Crystal  Symmetry  System  experiment  Theory  Remark  Computed energy gap [eV]
GaAlSb₂  No. 115  uniaxially strained by +3% along [110]  -  TPSS  -  0.38
Na2TaNbO6  Fm-3m  at 12 GPa  -  HSE06@PBE  -  3.92
Ta₂NbTiN₄  No. 156  -  -  WC  -  0.00
BN  P63/mmc  +1% biaxial strain in the (0001) plane  unstrained BN (hexagonal, P63/mmc): band gap = 6.4 eV (approximate)  GW (G0W0 from PBE)  -  5.15
SnGa₂O₄  No. 40  -  -  PBEsol  -  2.93
Li₄HgGeO₄  No. 12  under 12 GPa pressure  -  PBE  -  0.00
Ga₂Al₂SbAs₃  No. 42  under 4 GPa pressure  -  HSE06@PBE  -  1.42
CdMnSeTe  No. 160  uniaxially strained by -1% along [0001]  -  LDA  not the ground state  0.33
NaW₃O₉  No. 191  -  -  PBEsol  -  0.00
MgZnO₂  No. 8  -  Mg0.5Zn0.5O (alloy): band gap = 4.5 eV (film)  HSE06@PBE  -  3.71
InGa₅S₆  No. 8  lattice parameters set to InGa₅Se₆ values  -  HSE06@PBE  -  1.60
Y₂ScGaN₄  No. 160  -  -  revTPSS  -  0.53
InGa₂N₃  No. 146  -  -  PBE  -  0.69
SrCaHf₂O₆  No. 44  -  -  GW (G0W0 from PBE)  -  5.87
ZrSn3S7Se  P3m1  -  -  LDA  -  0.27
YGaAlN₃  No. 8  uniaxial ε_[100] = +3%, ε⊥ = 0  -  HSE06@PBE  -  3.76
Nb₃Ge (niobium-germanium)  No. 221  -  Nb3Ge (A15, Pm-3n): band gap = 0 eV (a metal, no gap)  r2SCAN  -  0.00
Sc₂GeHfO₇  No. 8  -  -  B3LYP  -  6.54
TiO₂ (titania)  No. 137  lattice parameters set to HfO₂ values  unstrained TiO2 (anatase, I41/amd): band gap = 3.2 eV (bulk value)  GW (G0W0 from PBE)  -  2.92
2H-tungsten diselenide  No. 194  shear strain of +3% between the [11̄00] and [0001] directions  unstrained WSe2 (2H, P63/mmc): band gap = 1.2 eV (bulk, indirect)  GW (G0W0 from PBE)  -  1.28
MgHgS₂  No. 115  -  -  PBE  -  1.08
PdFe₂  No. 71  -  -  vdW-DF2  doubtful: it relaxed to a cell whose proportions differ from the given one's by over 8%  0.00
MgCuPCl  No. 25  under 6 GPa pressure  -  r2SCAN  -  0.00
Zr3Ag  Pm-3m  -0.5% biaxial strain in the (001) plane  -  r2SCAN  -  0.00